DFT results

Compound, Case, Method, Remark, Result
Cl-terminated α-cristobalite SiO2(101) (4.9 Cl/nm²), "reaction aniline → NHPh* + H* (by N-H scission, opening one of the surface's Si-O bonds), A = 1.63 nm², P = 10 Pa", transition-state theory on optB88-vdW//r2SCAN+rVV10, "r2SCAN+rVV10 missed its lab check on sticking probabilities; the product can fall back, so it assumes a further step that takes 1 s; with estimated vibrations", "log10 of the net turnover frequency in s⁻¹ at 150 °C, neglecting competing reactions -22.1; log10 of the net turnover frequency in s⁻¹ at 250 °C, neglecting competing reactions -20.6; log10 of the net turnover frequency in s⁻¹ at 350 °C, neglecting competing reactions -19.6; log10 of the net turnover frequency in s⁻¹ at 450 °C, neglecting competing reactions -18.9"
silicon (100)-(2×1) surface in which every dimer carries one OH group and one hydrogen atom (OH always on the same side of the row), "reaction O-[C3H9Si]* + Ru(EtCp)2 → O-Ru(EtCp)* + [C3H9Si]EtCp (Ru(EtCp)2 = bis(ethylcyclopentadienyl)ruthenium) at a full inhibitor layer of (dimethylamino)trimethylsilane (bound by SiMe3(NMe2) + H* → SiC3H9* + C2H7N; 3.4 per nm²), A = 1.18 nm², P = 10 Pa", transition-state theory on HSE06-D3(BJ)//r2SCAN+rVV10, "not checked against measurements; crowded by its periodic images; from a constrained structure, not a true saddle; the final products' energy is unknown; with estimated vibrations", "log10 of the net turnover frequency in s⁻¹ at 150 °C, neglecting competing reactions -78.5; log10 of the net turnover frequency in s⁻¹ at 250 °C, neglecting competing reactions -64.2; log10 of the net turnover frequency in s⁻¹ at 350 °C, neglecting competing reactions -54.4"
amorphous HfO2 film surface with an areal OH density of 6.7/nm², "reaction [C5HF6O2]* + Hf(NMe2)4 → NMe2* + [C5HF6O2]Hf(NMe2)3* (Hf(NMe2)4 = tetrakis(dimethylamido)hafnium) at a full inhibitor layer of hexafluoroacetylacetone (enol) (bound by Hhfac + OH* → C5HO2F6* + H2O; 2.5 per nm²), A = 1.19 nm², P = 10 Pa", transition-state theory on HSE06-D3(BJ)//r2SCAN+rVV10, "not checked against measurements; from a constrained structure, not a true saddle; one patch of a glass that a learned potential made; the final products' energy is unknown; with estimated vibrations", "log10 of the net turnover frequency in s⁻¹ at 150 °C, neglecting competing reactions -47.8; log10 of the net turnover frequency in s⁻¹ at 250 °C, neglecting competing reactions -40.0; log10 of the net turnover frequency in s⁻¹ at 350 °C, neglecting competing reactions -34.6"
amorphous Si3N4 surface with 4.3 NH2 nm⁻² and 4.3 NH nm⁻², "reaction N-H* + MoO2Cl2 → N-MoO2Cl* + HCl at a full inhibitor layer of CF3COOH (bound by CF3COOH + NH2* → C2O2F3* + NH3; 3.4 per nm²), less one molecule per cell,, A = 1.16 nm², P = 10 Pa", transition-state theory on HSE06-D3(BJ)//r2SCAN+rVV10, not checked against measurements; its edge-sharing tetrahedra may be unusually reactive; one patch of a glass that a learned potential made; the slab has a lower form; with estimated vibrations, "log10 of the net turnover frequency in s⁻¹ at 250 °C, neglecting competing reactions -0.5; log10 of the net turnover frequency in s⁻¹ at 400 °C, neglecting competing reactions -0.6; log10 of the net turnover frequency in s⁻¹ at 550 °C, neglecting competing reactions -0.6"
clean (0001) surface of ruthenium, "reaction HfCp(NMe2)3 → C11H22HfN3* + H* (by C-H scission; HfCp(NMe2)3 = (cyclopentadienyl)tris(dimethylamido)hafnium) at a full inhibitor layer of C6H6 (bound by C6H6 → C6H6*; 2.5 per nm²), A = 1.57 nm², P = 10 Pa", transition-state theory on optB88-vdW//r2SCAN+rVV10, "not checked against measurements; assumes that the H is carried off; includes a rearrangement of the surface; the inhibitors move aside, over an unknown barrier; with estimated vibrations", "log10 of the net turnover frequency in s⁻¹ at 150 °C, neglecting competing reactions -12.0; log10 of the net turnover frequency in s⁻¹ at 250 °C, neglecting competing reactions -11.0; log10 of the net turnover frequency in s⁻¹ at 350 °C, neglecting competing reactions -10.4"
amorphous TiO2 with 4.1 OH per nm², "reaction O-H* + MoCl5 → O-MoCl4* + HCl, 1.46 nm² cell, gas at 10 Pa", transition-state theory on r2SCAN+rVV10, this method missed its lab check on sticking probabilities; includes a surface proton's move; one patch of a glass that a learned potential made; with estimated vibrations, "log10 of the net turnover frequency in s⁻¹ at 150 °C, neglecting competing reactions 4.2; log10 of the net turnover frequency in s⁻¹ at 250 °C, neglecting competing reactions 4.1; log10 of the net turnover frequency in s⁻¹ at 350 °C, neglecting competing reactions 4.1; log10 of the net turnover frequency in s⁻¹ at 450 °C, neglecting competing reactions 3.9"
amorphous Al2O3 film surface with an areal OH density of 7.2/nm², "reaction Mo(CO)6 → Mo(CO)5* + CO at a full inhibitor layer of 1-octanethiol (bound by OctSH + OH* → C8H17S* + H2O; 4.5 per nm²), A = 1.11 nm², P = 10 Pa", transition-state theory on r2SCAN+rVV10, "not checked against measurements; from a constrained structure, not a true saddle; one patch of a glass that a learned potential made; the final products' energy is unknown; the slab has a lower form; with estimated vibrations", "log10 of the net turnover frequency in s⁻¹ at 150 °C, neglecting competing reactions -47.6; log10 of the net turnover frequency in s⁻¹ at 250 °C, neglecting competing reactions -38.6; log10 of the net turnover frequency in s⁻¹ at 350 °C, neglecting competing reactions -32.4"
clean (110) surface of tungsten, "reaction HfCl4 → HfCl3* + Cl* at a full inhibitor layer of HCOOH (bound by HCOOH → CHO2* + ½ H2; 7.4 per nm²), less one molecule per cell,, A = 1.48 nm², P = 10 Pa", transition-state theory on rev-vdW-DF2//r2SCAN+rVV10, "not checked against measurements; the product can fall back, so it assumes a further step that takes 1 s; with estimated vibrations", "log10 of the net turnover frequency in s⁻¹ at 150 °C, neglecting competing reactions -11.6; log10 of the net turnover frequency in s⁻¹ at 250 °C, neglecting competing reactions -9.5; log10 of the net turnover frequency in s⁻¹ at 350 °C, neglecting competing reactions -9.9"
amorphous Ta2O5 film surface with an areal OH density of 4.7/nm², "reaction O-H* + HfCl4 → O-HfCl3* + HCl at a full inhibitor layer of trimethoxy(propyl)silane (bound by Si(nPr)(OMe)3 + H* → SiC5H13O2* + CH4O; 1.6 per nm²), A = 1.27 nm², P = 10 Pa", transition-state theory on HSE06-D3(BJ)//r2SCAN+rVV10, not checked against measurements; one patch of a glass that a learned potential made; the slab has a lower form; with estimated vibrations, "log10 of the net turnover frequency in s⁻¹ at 150 °C, neglecting competing reactions 3.7; log10 of the net turnover frequency in s⁻¹ at 250 °C, neglecting competing reactions 4.1; log10 of the net turnover frequency in s⁻¹ at 350 °C, neglecting competing reactions 4.1"
"model native oxide of Cu: Cu2O(100), bridging OH coverage 5.6 per nm²", "reaction Ru(tmm)(CO)3 → Ru(tmm)(CO)2* + CO (Ru(tmm)(CO)3 = tricarbonyl(trimethylenemethane)ruthenium) at a full inhibitor layer of aniline (bound by aniline + OH* → C6H6N* + H2O; 4.2 per nm²), A = 1.43 nm², P = 10 Pa", transition-state theory on r2SCAN+rVV10, "not checked against measurements; from a constrained structure, not a true saddle; the final products' energy is unknown; with estimated vibrations", "log10 of the net turnover frequency in s⁻¹ at 150 °C, neglecting competing reactions -45.8; log10 of the net turnover frequency in s⁻¹ at 250 °C, neglecting competing reactions -37.3; log10 of the net turnover frequency in s⁻¹ at 350 °C, neglecting competing reactions -31.5"
clean (111) surface of copper, "reaction [C6H6N]* + TaCl5 → Cl* + [C6H6N]TaCl4 at a full inhibitor layer of aniline (bound by aniline → C6H6N* + ½ H2; 5.4 per nm²), less one molecule per cell,, A = 1.48 nm², P = 10 Pa", transition-state theory on rev-vdW-DF2//r2SCAN+rVV10, not checked against measurements; a higher saddle may lie on the way; a lower path may exist; an unconfirmed saddle; with estimated vibrations, "log10 of the net turnover frequency in s⁻¹ at 250 °C, neglecting competing reactions -20.5; log10 of the net turnover frequency in s⁻¹ at 400 °C, neglecting competing reactions -16.0; log10 of the net turnover frequency in s⁻¹ at 550 °C, neglecting competing reactions -13.1"
clean (110) surface of molybdenum, "reaction Ru(tmm)(CO)3 → Ru(tmm)(CO)2* + CO* (Ru(tmm)(CO)3 = tricarbonyl(trimethylenemethane)ruthenium) at a full inhibitor layer of trimethoxy(propyl)silane (bound by Si(nPr)(OMe)3 → SiC5H13O2* + CH2O* + ½ H2; 2.0 per nm²), less one molecule per cell,, A = 1.54 nm², P = 10 Pa", transition-state theory on rev-vdW-DF2//r2SCAN+rVV10, "not checked against measurements; the inhibitors move aside, over an unknown barrier; the product can fall back, so it assumes a further step that takes 1 s; with estimated vibrations", "log10 of the net turnover frequency in s⁻¹ at 150 °C, neglecting competing reactions -7.6; log10 of the net turnover frequency in s⁻¹ at 250 °C, neglecting competing reactions -6.1; log10 of the net turnover frequency in s⁻¹ at 350 °C, neglecting competing reactions -5.0"
"wurtzite-structure (B4) CoO(0001) with 5.7 bridging OH per nm², standing in for the native oxide of cobalt", "reaction [C6H6N]* + MoCl5 → Cl* + [C6H6N]MoCl4 at a full inhibitor layer of aniline (bound by aniline + OH* → C6H6N* + H2O; 3.6 per nm²), less one molecule per cell,, A = 1.40 nm², P = 10 Pa", transition-state theory on optB88-vdW//r2SCAN+rVV10, "not checked against measurements; from a constrained structure, not a true saddle; its electronic state is in doubt; other bonds change too; the reference layer relaxed to a lower form; this method nearly closes the oxide's gap; with estimated vibrations", "log10 of the net turnover frequency in s⁻¹ at 400 °C, neglecting competing reactions 4.0; log10 of the net turnover frequency in s⁻¹ at 550 °C, neglecting competing reactions 4.0"
hydrogen-passivated Si0.5Ge0.5(100)-(2×1) surface with a single H on every dimer atom, "reaction Si-H* + aniline → Si-NHPh* + H2, A = 1.22 nm², P = 10 Pa", transition-state theory on ωB97M-V//r2SCAN+rVV10, r2SCAN+rVV10 missed its lab check on sticking probabilities; one random arrangement of the alloy, "log10 of the net turnover frequency in s⁻¹ at 150 °C, neglecting competing reactions -15.6; log10 of the net turnover frequency in s⁻¹ at 250 °C, neglecting competing reactions -12.7; log10 of the net turnover frequency in s⁻¹ at 350 °C, neglecting competing reactions -10.7; log10 of the net turnover frequency in s⁻¹ at 450 °C, neglecting competing reactions -9.3"
"bare Ge(100), with buckled dimers (p(2×2))", "reaction Ge2H6 → GeH2(GeH3)* + H*, 1.28 nm² cell, gas at 10 Pa", transition-state theory on r2SCAN+rVV10, "this method missed its lab check on sticking probabilities; a lower path may exist; the product can fall back, so it assumes a further step that takes 1 s; with estimated vibrations", "log10 of the net turnover frequency in s⁻¹ at 150 °C, neglecting competing reactions 3.3; log10 of the net turnover frequency in s⁻¹ at 250 °C, neglecting competing reactions 3.1; log10 of the net turnover frequency in s⁻¹ at 350 °C, neglecting competing reactions 2.1; log10 of the net turnover frequency in s⁻¹ at 450 °C, neglecting competing reactions 0.4"
clean TiN(100), "reaction Mo(PhEt)2 → Mo(PhEt)* + PhEt* (Mo(PhEt)2 = bis(ethylbenzene)molybdenum), A = 1.16 nm², P = 10 Pa", transition-state theory on r2SCAN+rVV10, "this method missed its lab check on sticking probabilities; a by-product's leaving isn't counted; a structure isn't fully relaxed; crowded by its periodic images; from a constrained structure, not a true saddle; with estimated vibrations", "log10 of the net turnover frequency in s⁻¹ at 150 °C, neglecting competing reactions -1.5; log10 of the net turnover frequency in s⁻¹ at 250 °C, neglecting competing reactions -1.2; log10 of the net turnover frequency in s⁻¹ at 350 °C, neglecting competing reactions -1.3; log10 of the net turnover frequency in s⁻¹ at 450 °C, neglecting competing reactions -1.3"
bare Pt(111), "reaction Ru(tmm)(CO)3 → C7H5O3Ru* + H* (by C-H scission; Ru(tmm)(CO)3 = tricarbonyl(trimethylenemethane)ruthenium) at a full inhibitor layer of (dimethylamino)trimethylsilane (bound by SiMe3(NMe2) → SiC5H14N* + ½ H2; 1.8 per nm²), 1.67 nm² cell, gas at 10 Pa", transition-state theory on optB88-vdW//r2SCAN+rVV10, "not checked against measurements; other bonds change too; the inhibitors move aside, over an unknown barrier; with estimated vibrations", "log10 of the net turnover frequency in s⁻¹ at 150 °C, neglecting competing reactions -14.9; log10 of the net turnover frequency in s⁻¹ at 250 °C, neglecting competing reactions -12.4; log10 of the net turnover frequency in s⁻¹ at 350 °C, neglecting competing reactions -10.7"